DFT results

Within PW91, Mn2 N1 Ni2 (space group #65) is found to have a magnetic moment of 1.24 μB per atom.